Computed values

r2SCAN run on Ta2NbCo3Si3 in Amm2, no. 38 finished: largest site-resolved magnetic moment = 0.87 μ_B, magnetic polarization J = 0.00 T, abs((N_↑ − N_↓)/(N_↑ + N_↓)) at EF = 0.00 %, energy by which FM order is favored over the best competing order = -15 meV per magnetic atom
r2SCAN+rVV10 run on TlIn3P4 in P-43m, no. 215 finished: net magnetization = 0.0 μB per atom
r2SCAN+rVV10 run on KYGeS3 in Pnma finished: ΔEf = -1.5 eV atom⁻¹
r2SCAN run on (001) Pt4Cu2ZnAl surface in P4/mmm, no. 123 finished: surface formation energy = 1.9 J m-2